{"compound": "α-alumina", "space_group": "R-3c, #167", "system": "Ru atom occupying an Al lattice site (Ru(Al))", "method": "r²SCAN with HSE06 band edges", "zero-phonon transition energy for hole capture by the q = -1 defect [eV]": 4.54, "relaxation energy E_rel (hole capture, initial charge -1) [eV]": 1.16, "average vibrational quantum for hole capture by a center of charge -1 [meV]": 87, "lower limit of the Huang-Rhys parameter for hole capture at q = -1": 13.3, "classical hole capture barrier from the configuration coordinate diagram (initial charge -1) [eV]": 2.45, "FWHM at 300 K of the luminescence from hole capture by a centre of charge -1 [eV]": 0.78}
{"compound": "wurtzite gallium nitride", "system": "Mo interstitial (Moᵢ)", "method": "HSE06", "remark": "a lower state may be missing; this method missed its lab check on levels", "no-phonon line energy for electron trapping by the defect in charge state +3 [eV]": 1.68, "relaxation energy for electron capture in charge state +3 [eV]": 0.62, "average phonon energy for electron capture in charge state +3 [meV]": 66, "lower-bound Huang-Rhys factor for capture of an electron by the defect with charge +3": 9.4, "classical electron capture barrier ΔEb (initial charge +3) [eV]": 0.45, "PL band maximum ħω_max for radiative capture of a CBM electron in charge state +3 [eV]": 1.06}
{"compound": "2H-tungsten disulfide", "system": "Zn interstitial (Znᵢ)", "method": "HSE06", "remark": "a lower state may be missing; this method missed its lab check on levels", "zero-phonon transition energy for hole capture by the q = 0 defect [eV]": 0.92, "relaxation energy E_rel (hole capture, initial charge 0) [eV]": 0.02, "PL band maximum ħω_max for radiative capture of a VBM hole in charge state 0 [eV]": 0.89, "FWHM at 300 K of the luminescence from hole capture by a centre of charge 0 [eV]": 0.08}
{"compound": "HfZrO4", "space_group": "Cmmm", "system": "B on O's site, on the 4j site with 2 Hf + 1 Zr neighbours at a mean 2.10 Å", "method": "DD-RSH-CAM", "remark": "an unsure finite-size correction; a charge may not be stable", "zero-phonon transition energy for hole capture by the q = +4 defect [eV]": 3.87, "relaxation energy E_rel (hole capture, initial charge +4) [eV]": 1.21, "average vibrational quantum for hole capture by a center of charge +4 [meV]": 63, "lower limit of the Huang-Rhys parameter for hole capture at q = +4": 19.2, "classical hole capture barrier from the configuration coordinate diagram (initial charge +4) [eV]": 1.46, "PL band maximum ħω_max for radiative capture of a VBM hole in charge state +4 [eV]": 2.66}
{"compound": "YAl₃N₄", "space_group": "Cm, #8", "system": "Co interstitial (Coᵢ), atomically ordered alloy", "method": "HSE06", "remark": "a lower state may be missing; this method missed its lab check on levels", "no-phonon line energy for electron trapping by the defect in charge state +2 [eV]": 2.56, "relaxation energy for electron capture in charge state +2 [eV]": 1.42, "PL band maximum ħω_max for radiative capture of a CBM electron in charge state +2 [eV]": 1.14, "PL band width W(300 K) for electron capture by the +2 state [eV]": 0.73}
{"compound": "3C-gallium phosphide", "system": "W atom occupying a Ga lattice site (W(Ga))", "method": "r²SCAN with HSE06 band edges", "no-phonon line energy for electron trapping by the defect in charge state +1 [eV]": 1.23, "relaxation energy for electron capture in charge state +1 [eV]": 0.15, "average phonon energy for electron capture in charge state +1 [meV]": 32, "lower-bound Huang-Rhys factor for capture of an electron by the defect with charge +1": 4.6, "classical electron capture barrier ΔEb (initial charge +1) [eV]": 1.96, "PL band width W(300 K) for electron capture by the +1 state [eV]": 0.22}
{"compound": "zinc-blende ZnTe", "system": "Ni interstitial (Niᵢ)", "method": "HSE06", "remark": "a lower state may be missing; this method missed its lab check on levels", "zero-phonon transition energy for hole capture by the q = 0 defect [eV]": 1.19, "relaxation energy E_rel (hole capture, initial charge 0) [eV]": 0.28, "average vibrational quantum for hole capture by a center of charge 0 [meV]": 20, "lower limit of the Huang-Rhys parameter for hole capture at q = 0": 14.0, "classical hole capture barrier from the configuration coordinate diagram (initial charge 0) [eV]": 0.73, "PL band maximum ħω_max for radiative capture of a VBM hole in charge state 0 [eV]": 0.91}
{"compound": "ceria (CeO₂)", "system": "Al interstitial (Alᵢ)", "method": "r²SCAN with HSE06 band edges + a polaron self-interaction correction", "remark": "a lower state may be missing", "zero-phonon transition energy for hole capture by the q = +2 defect [eV]": 2.99, "relaxation energy E_rel (hole capture, initial charge +2) [eV]": 0.61, "average vibrational quantum for hole capture by a center of charge +2 [meV]": 64, "lower limit of the Huang-Rhys parameter for hole capture at q = +2": 9.5, "classical hole capture barrier from the configuration coordinate diagram (initial charge +2) [eV]": 2.33, "FWHM at 300 K of the luminescence from hole capture by a centre of charge +2 [eV]": 0.51}
{"compound": "sinoite (disilicon dinitride oxide)", "system": "Y atom occupying a Si lattice site (Y(Si))", "method": "r²SCAN with HSE06 band edges + a polaron self-interaction correction", "remark": "this method missed its lab check on levels", "no-phonon line energy for electron trapping by the defect in charge state 0 [eV]": 4.98, "relaxation energy for electron capture in charge state 0 [eV]": 1.26, "average phonon energy for electron capture in charge state 0 [meV]": 77, "classical electron capture barrier ΔEb (initial charge 0) [eV]": 2.75, "PL band width W(300 K) for electron capture by the 0 state [eV]": 0.77}
{"compound": "2H-tungsten diselenide", "system": "Si atom occupying a Se lattice site (Si(Se))", "method": "r²SCAN+rVV10 with HSE06 band edges", "no-phonon line energy for electron trapping by the defect in charge state 0 [eV]": 0.97, "relaxation energy for electron capture in charge state 0 [eV]": 0.25, "average phonon energy for electron capture in charge state 0 [meV]": 33, "lower-bound Huang-Rhys factor for capture of an electron by the defect with charge 0": 7.4, "classical electron capture barrier ΔEb (initial charge 0) [eV]": 0.53, "PL band width W(300 K) for electron capture by the 0 state [eV]": 0.28}
{"compound": "rutile TiO2", "space_group": "P42/mnm", "system": "interstitial Au", "method": "DD-RSH-CAM", "remark": "a lower state may be missing; a charge may not be stable; this method missed its lab check on levels", "zero-phonon transition energy for hole capture by the q = +2 defect [eV]": 2.21, "relaxation energy E_rel (hole capture, initial charge +2) [eV]": 1.40, "average vibrational quantum for hole capture by a center of charge +2 [meV]": 54, "classical hole capture barrier from the configuration coordinate diagram (initial charge +2) [eV]": 0.12, "PL band maximum ħω_max for radiative capture of a VBM hole in charge state +2 [eV]": 0.81, "FWHM at 300 K of the luminescence from hole capture by a centre of charge +2 [eV]": 0.73}
{"compound": "GaAl7N8", "space_group": "Cm", "system": "Y on Al's site, an ordered alloy, on the 2a site with 4 N neighbours at a mean 1.90 Å", "method": "DD-RSH-CAM", "no-phonon line energy for electron trapping by the defect in charge state +1 [eV]": 5.27, "relaxation energy for electron capture in charge state +1 [eV]": 0.72, "average phonon energy for electron capture in charge state +1 [meV]": 71, "lower-bound Huang-Rhys factor for capture of an electron by the defect with charge +1": 10.2, "classical electron capture barrier ΔEb (initial charge +1) [eV]": 7.19, "PL band maximum ħω_max for radiative capture of a CBM electron in charge state +1 [eV]": 4.55}
{"compound": "hexagonal boron nitride", "system": "Hf atom occupying a B lattice site (Hf(B))", "method": "DD-RSH-CAM", "remark": "this method missed its lab check on levels", "zero-phonon transition energy for hole capture by the q = 0 defect [eV]": 4.60, "relaxation energy E_rel (hole capture, initial charge 0) [eV]": 0.94, "average vibrational quantum for hole capture by a center of charge 0 [meV]": 111, "lower limit of the Huang-Rhys parameter for hole capture at q = 0": 8.4, "classical hole capture barrier from the configuration coordinate diagram (initial charge 0) [eV]": 3.59, "PL band maximum ħω_max for radiative capture of a VBM hole in charge state 0 [eV]": 3.67}
{"compound": "ferroelectric lithium niobate", "system": "Ga atom occupying a Li lattice site (Ga(Li))", "method": "HSE06", "zero-phonon transition energy for hole capture by the q = +1 defect [eV]": 4.59, "relaxation energy E_rel (hole capture, initial charge +1) [eV]": 0.69, "average vibrational quantum for hole capture by a center of charge +1 [meV]": 87, "lower limit of the Huang-Rhys parameter for hole capture at q = +1": 8.0, "classical hole capture barrier from the configuration coordinate diagram (initial charge +1) [eV]": 5.49, "PL band maximum ħω_max for radiative capture of a VBM hole in charge state +1 [eV]": 3.90}
{"compound": "YAG (YAG)", "system": "Ta atom occupying an Al lattice site (Ta(Al)), Wyckoff 16a site, 6-fold coordinated by O, mean neighbour distance 1.92 Å", "method": "HSE06", "zero-phonon transition energy for hole capture by the q = +1 defect [eV]": 4.63, "relaxation energy E_rel (hole capture, initial charge +1) [eV]": 1.17, "average vibrational quantum for hole capture by a center of charge +1 [meV]": 85, "lower limit of the Huang-Rhys parameter for hole capture at q = +1": 13.9, "classical hole capture barrier from the configuration coordinate diagram (initial charge +1) [eV]": 2.54, "PL band maximum ħω_max for radiative capture of a VBM hole in charge state +1 [eV]": 3.46}
{"compound": "macedonite (lead titanate)", "system": "Cl atom occupying an O lattice site (Cl(O)), substitutional site 1b, coordination number 1 with Ti ligands, mean bond length at the site 1.76 Å", "method": "HSE06", "remark": "this method missed its lab check on levels", "zero-phonon transition energy for hole capture by the q = 0 defect [eV]": 2.32, "relaxation energy E_rel (hole capture, initial charge 0) [eV]": 0.90, "average vibrational quantum for hole capture by a center of charge 0 [meV]": 83, "lower limit of the Huang-Rhys parameter for hole capture at q = 0": 10.8, "classical hole capture barrier from the configuration coordinate diagram (initial charge 0) [eV]": 0.56, "PL band maximum ħω_max for radiative capture of a VBM hole in charge state 0 [eV]": 1.42}
{"compound": "CuAu-ordered GaAlAs2", "space_group": "P-4m2", "system": "interstitial Ti, an ordered alloy", "method": "r²SCAN with HSE06 band edges", "remark": "a lower state may be missing", "no-phonon line energy for electron trapping by the defect in charge state +2 [eV]": 1.29, "relaxation energy for electron capture in charge state +2 [eV]": 0.12, "average phonon energy for electron capture in charge state +2 [meV]": 29, "lower-bound Huang-Rhys factor for capture of an electron by the defect with charge +2": 4.1, "classical electron capture barrier ΔEb (initial charge +2) [eV]": 2.88, "PL band width W(300 K) for electron capture by the +2 state [eV]": 0.19}
{"compound": "cuprite cuprous oxide", "system": "F interstitial (Fᵢ)", "method": "HSE06", "remark": "a lower state may be missing; this method missed its lab check on levels", "no-phonon line energy for electron trapping by the defect in charge state 0 [eV]": 1.22, "relaxation energy for electron capture in charge state 0 [eV]": 0.25, "average phonon energy for electron capture in charge state 0 [meV]": 57, "classical electron capture barrier ΔEb (initial charge 0) [eV]": 0.94, "PL band maximum ħω_max for radiative capture of a CBM electron in charge state 0 [eV]": 0.97, "PL band width W(300 K) for electron capture by the 0 state [eV]": 0.31}
{"compound": "HfO₂ (hafnium oxide)", "space_group": "P4₂/nmc, #137", "system": "Sn atom occupying a Hf lattice site (Sn(Hf))", "method": "r²SCAN with HSE06 band edges", "zero-phonon transition energy for hole capture by the q = -2 defect [eV]": 3.85, "relaxation energy E_rel (hole capture, initial charge -2) [eV]": 1.21, "average vibrational quantum for hole capture by a center of charge -2 [meV]": 51, "lower limit of the Huang-Rhys parameter for hole capture at q = -2": 23.9, "classical hole capture barrier from the configuration coordinate diagram (initial charge -2) [eV]": 1.44, "FWHM at 300 K of the luminescence from hole capture by a centre of charge -2 [eV]": 0.67}
{"compound": "alpha-GeSe", "space_group": "Pnma", "system": "H on Se's site", "method": "r²SCAN+rVV10 with HSE06 band edges", "remark": "this method missed its lab check on levels", "no-phonon line energy for electron trapping by the defect in charge state 0 [eV]": 0.74, "relaxation energy for electron capture in charge state 0 [eV]": 0.76}
{"compound": "α-quartz germanium dioxide", "system": "P atom occupying an O lattice site (P(O))", "method": "DD-RSH-CAM", "remark": "this method missed its lab check on levels", "zero-phonon transition energy for hole capture by the q = -1 defect [eV]": 6.16, "relaxation energy E_rel (hole capture, initial charge -1) [eV]": 0.98, "average vibrational quantum for hole capture by a center of charge -1 [meV]": 66, "lower limit of the Huang-Rhys parameter for hole capture at q = -1": 14.9, "classical hole capture barrier from the configuration coordinate diagram (initial charge -1) [eV]": 6.83, "PL band maximum ħω_max for radiative capture of a VBM hole in charge state -1 [eV]": 5.18}
{"compound": "tetragonal barium titanate", "system": "Ru atom occupying a Ti lattice site (Ru(Ti))", "method": "HSE06", "remark": "the perfect host is probably unstable at 0 K", "zero-phonon transition energy for hole capture by the q = 0 defect [eV]": 1.83, "relaxation energy E_rel (hole capture, initial charge 0) [eV]": 0.95, "average vibrational quantum for hole capture by a center of charge 0 [meV]": 72, "lower limit of the Huang-Rhys parameter for hole capture at q = 0": 13.1, "classical hole capture barrier from the configuration coordinate diagram (initial charge 0) [eV]": 0.20, "PL band maximum ħω_max for radiative capture of a VBM hole in charge state 0 [eV]": 0.88}
{"compound": "zincite (zinc oxide)", "system": "Nb atom occupying a Zn lattice site (Nb(Zn))", "method": "r²SCAN with HSE06 band edges + a polaron self-interaction correction", "remark": "an unsure finite-size correction", "zero-phonon transition energy for hole capture by the q = +2 defect [eV]": 1.89, "relaxation energy E_rel (hole capture, initial charge +2) [eV]": 0.95, "average vibrational quantum for hole capture by a center of charge +2 [meV]": 70, "lower limit of the Huang-Rhys parameter for hole capture at q = +2": 13.7, "classical hole capture barrier from the configuration coordinate diagram (initial charge +2) [eV]": 0.23, "FWHM at 300 K of the luminescence from hole capture by a centre of charge +2 [eV]": 0.65}
{"compound": "α-Ga2O3", "space_group": "R-3c", "system": "Ta on Ga's site", "method": "r²SCAN with HSE06 band edges + a polaron self-interaction correction", "zero-phonon transition energy for hole capture by the q = +1 defect [eV]": 4.03, "relaxation energy E_rel (hole capture, initial charge +1) [eV]": 1.03, "average vibrational quantum for hole capture by a center of charge +1 [meV]": 79, "lower limit of the Huang-Rhys parameter for hole capture at q = +1": 13.1, "classical hole capture barrier from the configuration coordinate diagram (initial charge +1) [eV]": 2.18, "FWHM at 300 K of the luminescence from hole capture by a centre of charge +1 [eV]": 0.70}
{"compound": "rock-salt magnesium oxide", "system": "S atom occupying an O lattice site (S(O))", "method": "DD-RSH-CAM", "no-phonon line energy for electron trapping by the defect in charge state +1 [eV]": 6.80, "relaxation energy for electron capture in charge state +1 [eV]": 1.16, "average phonon energy for electron capture in charge state +1 [meV]": 72, "lower-bound Huang-Rhys factor for capture of an electron by the defect with charge +1": 16.1, "classical electron capture barrier ΔEb (initial charge +1) [eV]": 6.86, "PL band maximum ħω_max for radiative capture of a CBM electron in charge state +1 [eV]": 5.64}
{"compound": "4H-silicon carbide", "system": "Fe interstitial (Feᵢ)", "method": "DD-RSH-CAM", "remark": "a lower state may be missing; this method missed its lab check on levels", "no-phonon line energy for electron trapping by the defect in charge state +2 [eV]": 2.17, "relaxation energy for electron capture in charge state +2 [eV]": 0.40, "average phonon energy for electron capture in charge state +2 [meV]": 92, "lower-bound Huang-Rhys factor for capture of an electron by the defect with charge +2": 4.4, "classical electron capture barrier ΔEb (initial charge +2) [eV]": 1.96, "PL band maximum ħω_max for radiative capture of a CBM electron in charge state +2 [eV]": 1.77}
{"compound": "GeSi₃", "space_group": "P-4m2, #115", "system": "Se atom occupying a Ge lattice site (Se(Ge)), atomically ordered alloy", "method": "DD-RSH-CAM", "remark": "a less sure level; a charge may not be stable; this method missed its lab check on levels", "no-phonon line energy for electron trapping by the defect in charge state +2 [eV]": 0.54, "relaxation energy for electron capture in charge state +2 [eV]": 0.04, "PL band maximum ħω_max for radiative capture of a CBM electron in charge state +2 [eV]": 0.50, "PL band width W(300 K) for electron capture by the +2 state [eV]": 0.11}
{"compound": "B-tantalum pentoxide", "system": "Rh atom occupying a Ta lattice site (Rh(Ta))", "method": "r²SCAN with HSE06 band edges", "no-phonon line energy for electron trapping by the defect in charge state -1 [eV]": 2.58, "relaxation energy for electron capture in charge state -1 [eV]": 0.70, "average phonon energy for electron capture in charge state -1 [meV]": 85, "lower-bound Huang-Rhys factor for capture of an electron by the defect with charge -1": 8.2, "classical electron capture barrier ΔEb (initial charge -1) [eV]": 1.27, "PL band width W(300 K) for electron capture by the -1 state [eV]": 0.59}
{"compound": "ScAl₇N₈", "space_group": "Cm, #8", "system": "O interstitial (Oᵢ), atomically ordered alloy", "method": "r²SCAN with HSE06 band edges", "remark": "a lower state may be missing", "zero-phonon transition energy for hole capture by the q = -2 defect [eV]": 2.93, "relaxation energy E_rel (hole capture, initial charge -2) [eV]": 1.54, "FWHM at 300 K of the luminescence from hole capture by a centre of charge -2 [eV]": 0.71}
{"compound": "zinc-blende GeSi", "system": "Ag atom occupying a Ge lattice site (Ag(Ge))", "method": "HSE06", "no-phonon line energy for electron trapping by the defect in charge state 0 [eV]": 0.57}
{"compound": "alpha-silicon nitride", "system": "Fe interstitial (Feᵢ)", "method": "r²SCAN with HSE06 band edges", "remark": "a lower state may be missing", "no-phonon line energy for electron trapping by the defect in charge state +2 [eV]": 4.33, "relaxation energy for electron capture in charge state +2 [eV]": 0.64, "average phonon energy for electron capture in charge state +2 [meV]": 76, "classical electron capture barrier ΔEb (initial charge +2) [eV]": 5.28, "PL band width W(300 K) for electron capture by the +2 state [eV]": 0.55}
{"compound": "wurtzite AlN", "space_group": "P63mc", "system": "Pb on Al's site", "method": "r²SCAN with HSE06 band edges", "remark": "this method missed its lab check on levels", "zero-phonon transition energy for hole capture by the q = 0 defect [eV]": 3.41, "relaxation energy E_rel (hole capture, initial charge 0) [eV]": 0.88, "average vibrational quantum for hole capture by a center of charge 0 [meV]": 72, "lower limit of the Huang-Rhys parameter for hole capture at q = 0": 12.3, "classical hole capture barrier from the configuration coordinate diagram (initial charge 0) [eV]": 1.83, "FWHM at 300 K of the luminescence from hole capture by a centre of charge 0 [eV]": 0.63}